First-principles data

With r2SCAN meta-GGA, we obtain for H-decorated O vacancy near the interface of amorphous SiO2 on amorphous InGaZnO4 (0.8 Å into the a-InGaZnO4 from interface 1) (remark: one site in one model; a lower structure may be missing; the passivant doesn't stay bonded at the defect; includes a wider rearrangement of the stack; not checked against measurements) an E_reaction (passivation, H2 reservoir) at EF = E_midgap of amorphous InGaZnO4, negative for exothermic of -1.79 eV.